Simulation summary

Task: estimate the GGA-PBE result for tin antimonide [Pmna] (-3% biaxial strain in the (001) plane).
Answer: average in-plane stress (σxx + σyy)/2 (tensile > 0) -2.393 GPa

Task: estimate the GGA-PBEsol result for HfSnGeSi3N8 [Pm] (at 6 GPa) (remark: doubtful).
Answer: hole eff. mass (directional harmonic avg.) 1.443 m₀

Task: estimate the PET-MAD-S 1.6 (machine-learned potential) result for NaAgO [F-43m] (-2% biaxial strain in the (001) plane) (remark: without LO-TO splitting).
Answer: highest optical phonon frequency at Γ 264 cm^-1

Q: What does HSE06@PBE give for GaAl2P2Sb [Imm2] (on the lattice of GaAl2P2As)?
A: The theoretical direct band gap is 1.472 eV.